Q: What does PBE give for CsNbWO6 [Imma] (+4.5% biaxial strain in the (100) plane, other dimensions held)?
A: The average electron effective mass is 0.84 mₑ.

Task: estimate the WC result for PbCl2 (lead chloride) [P42/mnm] (at the lattice parameters of CaCl2).
Answer: average electron effective mass 0.52 mₑ

Q: What does r2SCAN give for In2TeS [Fmmm] (remark: doubtful: the gap is so narrow that the bands may be inverted)?
A: The average electron effective mass is 0.55 mₑ.

Q: What does PBEsol give for pyrochlore Lu2Zr2O7?
A: The average electron effective mass is 0.55 mₑ.

Task: estimate the r2SCAN result for ScPb2NbO6 [Pmm2] (+0.8% strain applied along the [010] axis) (remark: doubtful).
Answer: average electron effective mass 1.02 mₑ

Q: What does PBE give for SnPbGeSi3N8 [Pm] (-2% (001) biaxial strain)?
A: The average electron effective mass is 0.37 mₑ.

Task: estimate the PBEsol result for LaLuS3 [C2/m] (remark: doubtful).
Answer: average electron effective mass 0.61 mₑ

Task: estimate the PBEsol result for AlBP2 [P3m1] (+1% (0001) biaxial strain).
Answer: average electron effective mass 0.40 mₑ

Q: What does mBJ give for Y2ScInN4 [I4/mmm]?
A: The average electron effective mass is 0.23 mₑ.

Task: estimate the PBEsol result for Ba3ZrSn2O9 [P4/mmm] (-1.2% biaxial strain in the (001) plane).
Answer: average electron effective mass 0.22 mₑ

Task: estimate the r2SCAN+rVV10 result for ZnIn2GeO6 [I4/m].
Answer: average electron effective mass 0.28 mₑ

Task: estimate the revPBE result for Na4Br3Cl [Pm-3m] (at the lattice parameters of Ag4Br3Cl).
Answer: average electron effective mass 0.34 mₑ